Computed values

Q: What does r²SCAN give for Ba1 F1 Mn1 P1(1 0 1) (space group P4/nmm) (outermost layer P, subsurface MnF)?
A: The γ_surf is 0.80 J m⁻².